[HISS] substitutional Se on the site of a threefold N with two Al and one Ga neighbours, near the SiO2/polar Al0.25Ga0.75N interface, 1.0 Å into the Al0.25Ga0.75N from interface 2, the N face, (000-1), of Al0.25Ga0.75N against SiO2 (remark: one site in one model; not checked against measurements): passivation reaction energy (negative if exothermic) exchanging atoms with trigonal Se and N2 molecules (Fermi level at mid-gap of Al0.25Ga0.75N) = -0.30 eV
[HISS] Se_N at an interfacial N dangling bond with three Ga back-bonds in Si3N4 on the polar faces of GaN, 1.1 Å into the GaN from interface 2, the N face, (000-1), of GaN against Si3N4 (remark: one site in one model; not checked against measurements): passivation reaction energy (negative if exothermic) exchanging atoms with trigonal Se and N2 molecules (Fermi level at mid-gap of GaN) = -1.36 eV